Computed values

Pb5Si4C3 (space group Pm) (at 1 GPa) was studied in DFT-PBEsol, where its calculated band gap equals 0.00 eV.